Calculated properties

compound	symmetry	theory	magnetic moment per atom [μB/atom]
CsAg3S2	C2/m	r2SCAN	0.00
La2IrGe2	C2/m	r2SCAN+rVV10	0.00
Ba2CaCrO6	Fm-3m	r2SCAN	0.00
CuAlSiSe4	P222	HSE06+D3	0.00